Calculated properties

| Compound | Space group | Case | Theory | Remark | Result | experiment |
|---|---|---|---|---|---|---|
| HfCrC(10-10) surface | P-62m, No. 189 | Hf-terminated, with C beneath | DFT (r2SCAN) | - | mean of the two principal surface stresses (tension positive) 3.0 N/m | - |
| C-type Sc2O3 | - | magnesium–hydrogen defect pair (Mg_Sc–H_i) | DFT (r2SCAN) | - | (+1/0) thermodynamic transition level above the valence band edge -0.17 eV; (0/-2) thermodynamic transition level above the valence band edge 3.32 eV | - |
| h-BN | P63/mmc | N on B's site, in the growth that favours it most | r2SCAN+rVV10 with HSE06 band edges | further charges may be stable; The perfect crystal gains by a distortion that a defect or a carrier set off in another calculation, so it is probably unstable at 0 K, and these numbers are for the undistorted form | ΔHf (EF = E_VBM + Eg/2) 5.94 eV | - |
| AlN | - | boron–silicon defect pair (BAl–SiAl) | PBE0 | - | complex binding energy (B_Al[+1] + Si_Al[+1] -> (B_Al–Si_Al)[+2], positive if bound) -0.38 eV; complex binding energy (B_Al[0] + Si_Al[+1] -> (B_Al–Si_Al)[+1], positive if bound) 0.01 eV; complex binding energy (B_Al[0] + Si_Al[-1] -> (B_Al–Si_Al)[-1], positive if bound) 0.98 eV | - |
| ZnTe | F-43m | interstitial H next to interstitial H | hybrid DFT (HSE06) | shallow levels aren't counted | stable charge state for all Fermi levels in the gap 0 e | - |
| BeSnP2 | I-42d | Sn vacancy | r2SCAN with HSE06 band edges | further charges may be stable | photoluminescence linewidth at room temperature for recombination of a conduction-band electron with the defect in charge state +1 0.32 eV | - |
| monoclinic HfO2 | P21/c | Al on Hf's site next to Ca on Hf's site | DFT (r2SCAN) | - | complex binding energy (Al_Hf[-1] + Ca_Hf[-2] -> (Al_Hf–Ca_Hf)[-3], positive if bound) -0.04 eV | - |
| Na2Ge3P3 | C2/m | S on P's site, site 4i at 0.25 0 0.8, in the growth that favours it most | r2SCAN with HSE06 band edges | further charges may be stable | ΔHf (EF = E_VBM + Eg/2) 1.10 eV | - |
| CaMgGe | Pnma | Li on Ca's site | r2SCAN with HSE06 band edges | - | (0/-1) thermodynamic transition level above the valence band edge 0.01 eV; (0/-1) thermodynamic transition level below the conduction band edge 0.28 eV | - |
| LuBi3O6 | R-3, No. 148 | native lutetium interstitial (Lu_i) | r2SCAN with HSE06 band edges | further charges may be stable | (+3/+1) thermodynamic transition level above the valence band edge 2.13 eV; (+3/+1) thermodynamic transition level below the conduction band edge 1.32 eV | - |
| Ba3(VO)2(PO4)4 | P-1, No. 2 | native oxygen interstitial (O_i) | hybrid DFT (HSE06) | - | (+2/+1) thermodynamic transition level above the valence band edge 0.35 eV; (+2/+1) thermodynamic transition level below the conduction band edge 2.87 eV; (+1/0) thermodynamic transition level above the valence band edge 1.42 eV; (+1/0) thermodynamic transition level below the conduction band edge 1.80 eV; (0/-2) thermodynamic transition level above the valence band edge 2.36 eV; (0/-2) thermodynamic transition level below the conduction band edge 0.85 eV | - |
| Sr3Ga2P4 | C2/c, No. 15 | silicon on the gallium site (SiGa) | r2SCAN with HSE06 band edges | - | zero-phonon line for hole capture in charge state 0 1.55 eV; reorganisation energy λ for hole capture by a centre of charge 0 0.22 eV; mean phonon energy ħω for hole capture at q = 0 26 meV; HR factor S, lower limit (h⁺ capture, charge state 0) 8.5; classical energy barrier for hole capture by multiphonon emission at charge 0 2.01 eV; PL peak position for radiative hole capture by the 0 charge state 1.33 eV | - |
| CrB-type SrSi(010) surface | - | Sr-terminated, with Si beneath | DFT (r2SCAN) | - | Sr surface-atom displacement along the outward normal, referenced to the slab center -0.03 Å | - |
| n = 2 Ruddlesden–Popper Sr3Ti2O7 | - | lithium on the strontium site (LiSr), 4e site (0, 0, 0.18) | hybrid DFT (HSE06) | further charges may be stable | (+2/+1) thermodynamic transition level above the valence band edge 1.04 eV; (+2/+1) thermodynamic transition level below the conduction band edge 2.42 eV; (+1/-1) thermodynamic transition level above the valence band edge 1.07 eV; (+1/-1) thermodynamic transition level below the conduction band edge 2.38 eV | - |
| BiSbTe3 | P2/m, No. 10 | lead on the bismuth site (PbBi), at the defect's most favorable μ limit | r2SCAN+rVV10 with HSE06 band edges | - | energy of formation for net charge 0 with the electron chemical potential at the VBM 0.30 eV; energy of formation for net charge -1 with the electron chemical potential at the VBM 0.30 eV | - |
| LaAu3Ge(11-1) surface | Cm, No. 8 | Au-terminated, with Ge beneath | DFT (r2SCAN) | - | work function φ 4.48 eV | - |
| Er5Mg24(211) surface | I-43m, No. 217 | Mg-terminated, with 2 Mg beneath and, on the other side, Mg-terminated, with 2 Mg and 2 Mg beneath | DFT (r2SCAN) | - | average surface energy 0.93 J/m2; azimuthally averaged mean surface stress (tensile > 0) 0.7 N/m | - |
| MnGe3Br8 | R-3m, No. 166 | - | r2SCAN+U+rVV10 | - | Mn–Br nearest-neighbor distance 2.71 Å; Ge–Br nearest-neighbor distance 2.80 Å | - |
| 8H-SiC | P63mc | interstitial H, in the growth that favours it most | r2SCAN with HSE06 band edges | - | energy of formation for net charge +1 with the electron chemical potential at the VBM 1.30 eV; energy of formation for net charge 0 with the electron chemical potential at the VBM 3.72 eV; energy of formation for net charge -1 with the electron chemical potential at the VBM 4.88 eV | - |
| K3NbS4(010) surface | Pnma, No. 62 | K-terminated, with S beneath | r2SCAN+rVV10 | - | surface energy γ 0.32 J/m2 | - |
| open-framework Si (Si24) | Cmcm, No. 63 | (010) face, terminated by half a plane of Si, with Si beneath, from the bulk band edges | hybrid DFT (HSE06) | - | conduction band minimum below the vacuum level 3.73 eV | Si (cubic, Fd-3m): electron affinity 4.01 eV |
| InGa7As8(110) surface | F-43m, No. 216 | InGa3As4-terminated, with Ga4As4 beneath, from the bulk band edges | DFT (r2SCAN) | - | conduction band minimum below the vacuum level 4.37 eV | - |
| ScRh2Si2(001) surface | I4/mmm, No. 139 | Sc-terminated, with Si beneath | DFT (r2SCAN) | - | work function φ 3.01 eV | - |
| Na2Cr2O7(001) surface | P-1, No. 2 | Na-terminated, with NaO beneath, from the bulk band edges | hybrid DFT (HSE06) | - | VBM depth below vacuum 7.40 eV | - |
| beta-Ga2O3 | C2/m, No. 12 | carbon–indium defect pair (CO–InGa) | hybrid DFT (HSE06) | C_O–In_Ga(+4) may not be converged; C_O(+5) may not be converged | complex binding energy (Fermi level at the host's own trapped hole's level, positive if bound) -0.75 eV | - |
| TaRuP(210) surface | Pnma, No. 62 | P-terminated, with Ta beneath | DFT (r2SCAN) | - | work function φ 4.45 eV | - |
| Zn3Te2Se | Cc, No. 9 | selenium-on-tellurium antisite defect (SeTe), Wyckoff site 4a, (x, y, z) = (0.39, 0.25, 0.64), atomic chemical potentials minimizing the defect formation energy | r2SCAN+rVV10 with HSE06 band edges | - | energy of formation for net charge 0 with the electron chemical potential at the VBM 0.04 eV | - |
| C24H22Na2O12P4(010) surface | P-1, No. 2 | terminated by O (out of CO), with H beneath, from the bulk band edges | hybrid DFT (HSE06) | - | conduction band minimum below the vacuum level 3.42 eV | - |
| LuCoC(103) surface | P42/mmc, No. 131 | terminated by half a plane of Co, with Lu beneath | DFT (r2SCAN) | - | magnetization integrated within the sphere around each topmost Co atom 1.46 μB | - |
| Mg2GeS4 | Pnma | Sb on Ge's site | DD-RSH-CAM | - | (+1/0) thermodynamic transition level above the valence band edge 2.69 eV; (+1/0) thermodynamic transition level below the conduction band edge 1.57 eV; (0/-1) thermodynamic transition level above the valence band edge 2.84 eV; (0/-1) thermodynamic transition level below the conduction band edge 1.42 eV | - |
| Ta4Co5As5 | I-4, No. 82 | tin on the arsenic site (SnAs), 8g site at (0.09, 0.21, 0.75), under growth conditions most favorable to the defect | r2SCAN with HSE06 band edges | further charges may be stable | energy of formation for net charge 0 with the electron chemical potential at the VBM 0.74 eV; energy of formation for net charge -1 with the electron chemical potential at the VBM 1.70 eV | - |
| HfSiO4 | I41/amd | F on O's site next to Y on Hf's site | hybrid DFT (HSE06) | - | (+1/0) thermodynamic transition level above the valence band edge 0.01 eV; (+1/0) thermodynamic transition level below the conduction band edge 7.23 eV | - |